According to mTASK, tetragonal Cd₃SSe₂ in I4̄m2 has a computed minimum direct band gap of 2.369 eV.